Calculated properties

1. atomic H adsorbed on Mo(110) precovered with 7.1 NH per nm², 1.12 nm² cell: rev-vdW-DF2 (remark: the layer has a lower arrangement that the search missed; the search may have missed a lower arrangement of the layer) net charge of the adsorbed species by Bader analysis -0.44 e, adsorption-induced work function change -0.01 eV, largest harmonic frequency of the adsorbed species 1181 1/cm
2. cyclic adsorbate cyclo[CH(O)CH₂CH₂CHCHCH] on a Ru(10-11) slab: rev-vdW-DF2 net charge of the adsorbed species by Bader analysis -0.76 e, adsorbate-induced work function change, one adsorbate per 0.93 nm² -1.02 eV, largest harmonic frequency of the adsorbed species 3018 1/cm